First-principles data

crystal  case  method  result
c-In₂O₃  O vacancy next to a Si-on-In substitution (VO–SiIn), defect charge +3, C1 point symmetry  HSE06 at r2SCAN's lattice  ⟨d(Si–O)⟩ over 4 O neighbors of the defect Si 1.673 Å
zircon-type HfSiO₄  Y-on-Hf substitution next to a Si antisite on the Hf site (YHf–SiHf), q = -1, point group Cs  PBEsol at r2SCAN's lattice  mean bond length d_Si–O from the defect Si to its 4 nearest O atoms (96-atom host supercell, 1×1×1 k-mesh) 1.796 Å